When the [WF$_{4}$(OH)$_{2}$]²⁻ dianion in the aqueous phase (octahedral, triplet) is calculated with B3LYP-D4/C-PCM with no outer waters, the shortest bond distance d(W–F) is 2.023 angstrom, the length of the longest tungsten–fluorine bond is 2.052 angstrom and the tungsten–hydroxide bond length is 1.984 angstrom.